{"formula": "trigonal TiV2Si2C5", "sg": "#156", "case": "at the lattice parameters of W2TiSi2C5", "xc": "r²SCAN", "calculated band gap [eV]": 0.00}
{"formula": "NbRu2RhAl2", "sg": "P4mm", "xc": "HSE", "calculated band gap [eV]": 0.00}
{"formula": "HgZnSn2Sb4", "sg": "Fmm2", "xc": "HSE", "calculated band gap [eV]": 0.00}
{"formula": "Sc2CdGeO5", "sg": "P3m1", "xc": "revTPSS", "calculated band gap [eV]": 1.39}